DFT results

At the PBEsol+D3(BJ) level, cubic Al1 C1 Li1 [F-43m, cubic] shows an E_f of -0.15 eV/atom.
According to LDA, tetragonal As1 La1 O4 [I4₁/a, tetragonal] has an E_f of -2.55 eV/atom. As measured, As1 La1 O4 (P21/c) has a formation enthalpy of -2.6894 eV/atom (298 K).
At the optB88-vdW level, tetragonal Al5 Ir4 Ti1 [P4/mmm, tetragonal] (remark: doubtful: it includes the strain energy of another functional's geometry) shows an E_f of -0.85 eV/atom.
At the PBEsol level, rhombohedral Cd2 Se2 Te3 Zn3 [R3m, rhombohedral] shows an E_f of -0.45 eV/atom.
According to HSE06, tetragonal Au4 Li1 [I4/mmm, tetragonal] has an E_f of -0.19 eV/atom.
According to r²SCAN, Al4AsBi3 [R3m] has an E_f of -0.11 eV/atom.
According to r2SCAN+SOC, MnP-type ZrTe has an E_f of -1.01 eV/atom.
According to LDA, orthorhombic As1 Ga1 Mg1 O1 [Pca2₁, orthorhombic] has an E_f of -1.42 eV/atom.
According to r2SCAN+D3(BJ), Mg4SO3 [Amm2] has an E_f of -2.45 eV/atom.
According to SCAN+rVV10, trigonal S1 Se2 Sn2 Te1 [P3m1, trigonal] has an E_f of -0.28 eV/atom.
According to PBEsol, trigonal Be1 Hg1 S3 Zn1 [P3m1, trigonal] has an E_f of -0.60 eV/atom.
According to PBEsol+D3, tetragonal B1 Cu2 Ga1 S4 [I-4, tetragonal] (remark: doubtful: it includes the strain energy of another functional's geometry) has an E_f of -0.59 eV/atom.